First-principles data

A Zn atom (bonded to 4 O; 2.32 Å from the defect) at an O vacancy (charge +2; the missing O was bonded to 1 In and 2 Zn; nearest metals In at 2.1 Å, Zn at 2.3 Å, Zn at 2.4 Å, Zn at 3.1 Å and Zn at 3.1 Å) in amorphous ternary oxide containing indium and zinc in a mole ratio of 1 to 5 was studied in LAK on r2SCAN geometries (remark: such values missed their lab check; a learned potential made the glass; the sign means little, as η is near 1), where its quadrupole coupling C_Q of ⁶⁷Zn equals 31.8 MHz. Within HSE06 on r2SCAN geometries, a Zn atom (bonded to 4 O; 3.69 Å from the defect) at an O vacancy with one H 2.9 Å away (charge -1; as H on metal; the missing O was bonded to 4 Zn; the metals nearest to the vacant site are Zn at 1.5 Å, Zn at 1.6 Å, Zn at 1.8 Å, Zn at 2.3 Å and Zn at 3.2 Å) in amorphous In-Zn oxide (In:Zn = 1:2) (remark: such values missed their lab check; a learned potential made the glass; it may ionize in a larger cell; metals trap two of the electrons, and in HSE06 such forms are almost never as stable as charge +1) is found to have a quadrupole coupling C_Q of ⁶⁷Zn of -21.7 MHz. Within r2SCAN with semicore states, a Zn atom (bonded to 4 O at 1.88 to 2.06 Å) in amorphous Ga-Zn oxide (Ga:Zn = 1:5) (defect-free, quenched sample 5) (remark: such values missed their lab check; a learned potential made the glass) is found to have a quadrupole coupling C_Q of ⁶⁷Zn of 22.8 MHz. A Zn atom (bonded to 4 O; to 5 O without the defect; 2.51 Å from the defect) at an O vacancy holding two H (charge +2; as one H on metal and a hydroxyl; the missing O was bonded to 2 In and 2 Zn; nearest metals In at 2.1 Å, In at 2.2 Å, Zn at 2.6 Å, Zn at 3.1 Å and Zn at 3.2 Å) in In-Ga-Zn oxide (amorphous, 2:1:3 metal atomic ratio) was studied in HSE06 on r2SCAN geometries (remark: such values missed their lab check; a learned potential made the glass), where its quadrupole coupling C_Q of ⁶⁷Zn equals -16.4 MHz. A Zn atom (bonded to 4 O; 3.89 Å from the defect) at an O vacancy holding one H (charge +1; as H on metal; the missing O was bonded to 1 In and 3 Zn; nearest metals Zn at 1.8 Å, In at 2.1 Å, Zn at 2.5 Å, Zn at 2.6 Å and Zn at 2.9 Å) in amorphous In-Zn oxide (In:Zn = 1:3) was studied in r2SCAN meta-GGA (remark: such values missed their lab check; a learned potential made the glass), where its quadrupole coupling C_Q of ⁶⁷Zn equals 14.7 MHz and its field-gradient asymmetry η equals 0.86. Within LAK on r2SCAN geometries, a Zn atom (bonded to 4 O; 3.23 Å from the defect) at an O vacancy (charge 0; the missing O was bonded to 1 Ga and 3 Zn; nearest metals Ga at 1.4 Å, Zn at 1.6 Å, Zn at 2.2 Å, Zn at 2.3 Å and Zn at 3.2 Å) in amorphous Ga-Zn oxide (Ga:Zn = 1:2) (remark: such values missed their lab check; a learned potential made the glass) is found to have a quadrupole coupling C_Q of ⁶⁷Zn of 14.3 MHz. A Zn atom (bonded to 4 O at 1.88 to 2.10 Å) in amorphous ternary oxide containing gallium and zinc in a mole ratio of 1 to 1 (defect-free, melt-quenched sample 8) was studied in LAK on r2SCAN geometries (remark: such values missed their lab check; a learned potential made the glass), where its quadrupole coupling C_Q of ⁶⁷Zn equals -27.4 MHz. Within r2SCAN meta-GGA, a Zn atom (bonded to 6 O; 3.43 Å from the defect) at an O vacancy holding two H (charge +2; as one H on metal and a hydroxyl; the missing O was bonded to 2 Ga and 2 Zn; nearest metals Ga at 1.7 Å, Ga at 2.3 Å, Zn at 2.4 Å, Zn at 2.5 Å and Ga at 3.5 Å) in amorphous ternary oxide containing gallium and zinc in a mole ratio of 2 to 1 (remark: such values missed their lab check; a learned potential made the glass) is found to have a quadrupole coupling C_Q of ⁶⁷Zn of 18.6 MHz and a field-gradient asymmetry η of 0.61. Within HSE06 on r2SCAN geometries, a Zn atom (with a share of the trapped electrons; neighbours O at 2.05, 2.07 and 2.13 Å; nearest metal Ga at 2.46 Å; 1.16 Å from the defect) at an O vacancy (charge 0; the missing O was bonded to 1 Ga and 3 Zn; nearest metals Zn at 1.2 Å, Ga at 1.9 Å, Zn at 2.3 Å, Zn at 2.6 Å and Zn at 3.6 Å) in In-Ga-Zn oxide (amorphous, 2:1:2 metal atomic ratio) (remark: such values missed their lab check; a learned potential made the glass) is found to have a quadrupole coupling C_Q of ⁶⁷Zn of 32.1 MHz and a field-gradient asymmetry η of 0.36. Within r2SCAN with semicore states, a Zn atom (bonded to 4 O at 1.90 to 2.02 Å) in amorphous In-Ga-Zn oxide (In:Ga:Zn = 1:2:1) (defect-free, quenched sample 5) (remark: such values missed their lab check; a learned potential made the glass) is found to have a quadrupole coupling C_Q of ⁶⁷Zn of 17.1 MHz. A Zn atom (bonded to 4 O; 3.08 Å from the defect) at an O vacancy with one H 2.3 Å away (charge -1; as H on metal; the missing O was bonded to 1 Ga and 3 Zn; the metals nearest to the vacant site are Ga at 1.5 Å, Zn at 1.7 Å, Zn at 1.7 Å, Zn at 2.6 Å and In at 3.4 Å) in In-Ga-Zn oxide (amorphous, 1:3:6 metal atomic ratio) was studied in r2SCAN meta-GGA (remark: such values missed their lab check; a learned potential made the glass; metals trap two of the electrons, and in HSE06 such forms are almost never as stable as charge +1), where its quadrupole coupling C_Q of ⁶⁷Zn equals 8.8 MHz and its field-gradient asymmetry η equals 0.66. Within r2SCAN meta-GGA, a Zn atom (bonded to 3 O; to 4 O without the defect; 1.66 Å from the defect) at an O vacancy (charge 0; the missing O was bonded to 1 In, 1 Ga and 2 Zn; nearest metals Ga at 1.4 Å, Zn at 1.6 Å, Zn at 1.7 Å, In at 2.7 Å and Zn at 3.3 Å) in amorphous In-Ga-Zn oxide (In:Ga:Zn = 5:1:6) (remark: such values missed their lab check; a learned potential made the glass) is found to have a quadrupole coupling C_Q of ⁶⁷Zn of 14.9 MHz and a field-gradient asymmetry η of 0.56. Within LAK on r2SCAN geometries, a Zn atom (bonded to 4 O at 1.98 to 2.03 Å) in amorphous ternary oxide containing indium and zinc in a mole ratio of 1 to 1 (defect-free, melt-quenched sample 5) (remark: such values missed their lab check; a learned potential made the glass) is found to have a quadrupole coupling C_Q of ⁶⁷Zn of 19.4 MHz. A Zn atom (bonded to 5 O at 1.86 to 2.39 Å) in amorphous ternary oxide containing indium and zinc in a mole ratio of 2 to 1 (defect-free, melt-quenched sample 7) was studied in LAK on r2SCAN geometries (remark: such values missed their lab check; a learned potential made the glass), where its quadrupole coupling C_Q of ⁶⁷Zn equals -31.3 MHz. A Zn atom (bonded to 3 O and 1 H; to 4 O without the defect; 1.69 Å from the defect) at interstitial H (charge -1; as H on metal; nearest metals Ga at 1.7 Å, Zn at 1.7 Å, Ga at 2.5 Å, In at 3.5 Å and In at 3.6 Å) in In-Ga-Zn oxide (amorphous, 2:3:1 metal atomic ratio) was studied in HSE06 on r2SCAN geometries (remark: such values missed their lab check; a learned potential made the glass; usually not the lowest form at this charge; includes a lasting rearrangement of the glass), where its quadrupole coupling C_Q of ⁶⁷Zn equals -17.3 MHz. Within LAK on r2SCAN geometries, a Zn atom (neighbours O at 1.88, 2.01 and 2.02 Å; H at 1.63 Å; nearest metal Zn at 2.72 Å; 1.63 Å from the defect) at an O vacancy with one H 3.4 Å away (charge -1; as H on metal; the missing O was bonded to 1 Ga and 2 Zn; the metals nearest to the vacant site are Zn at 1.6 Å, Zn at 1.7 Å, Zn at 2.1 Å, Zn at 2.2 Å and Zn at 3.3 Å) in In-Ga-Zn oxide (amorphous, 1:1:4 metal atomic ratio) (remark: such values missed their lab check; a learned potential made the glass; it may ionize in a larger cell; metals trap two of the electrons, and in HSE06 such forms are almost never as stable as charge +1; includes a lasting rearrangement of the glass) is found to have a quadrupole coupling C_Q of ⁶⁷Zn of 18.2 MHz and a field-gradient asymmetry η of 0.80. A Zn atom (bonded to 4 O; 2.37 Å from the defect) at interstitial H (charge -1; as a hydroxyl; nearest metals Zn at 2.4 Å, In at 2.6 Å, Ga at 2.6 Å, In at 2.7 Å and In at 2.9 Å) in amorphous In-Ga-Zn oxide (In:Ga:Zn = 3:1:1) was studied in r2SCAN meta-GGA (remark: such values missed their lab check; a learned potential made the glass; metals trap two of the electrons, and in HSE06 such forms are almost never as stable as charge +1; includes a lasting rearrangement of the glass), where its quadrupole coupling C_Q of ⁶⁷Zn equals 32.6 MHz and its field-gradient asymmetry η equals 0.84.